Computed values

r²SCAN+rVV10 run on monolayer GaSe-type AlS on a polar monolayer of CuInP2S6, √3×√3 on 1×1 cells, rotated by 30°, the polar layer strained to fit, the polar layer's dipole towards GaSe-type AlS, which lies on its side with the Cu (remark: not checked against measurements) finished: conduction band offset (GaSe-type AlS's edge minus the polar layer's) = -0.059 eV, conduction band edge of GaSe-type AlS relative to the vacuum below the polar layer = -4.619 eV
r²SCAN+rVV10 run on InSe/Al2Te3 heterobilayer with polar α-In2Se3-type Al2Te3, 1×1 on 1×1 supercell, polar layer strained to match, polarization pointing away from InSe, which sits on the sixfold-coordinated side (remark: not checked against measurements) finished: conduction band offset of InSe relative to the polar layer = 0.465 eV, lowest conduction-band energy of InSe referred to the vacuum on the polar-layer side of the heterostructure = -2.689 eV
rev-vdW-DF2 run on SnS2/Ga2Se3 heterobilayer with polar α-In2Se3-type Ga2Se3, 1×1-on-1×1 heterostructure, misfit strain in the polar layer, its tetrahedral side in contact, its dipole directed toward SnS2 (remark: not checked against measurements; rough, as the gap is nearly or fully closed) finished: conduction band offset of SnS2 relative to the polar layer = -0.974 eV, lowest conduction-band energy of SnS2 referred to the vacuum on the polar-layer side of the heterostructure = -5.900 eV
DFT-r2SCAN run on pseudomorphic Al0.25Ga0.75As on GaAs(001), at interface 2 (remark: the alloy is an ordered stand-in; not checked against measurements) finished: conduction band offset (CBM of Al0.25Ga0.75As less that of GaAs) = 0.21 eV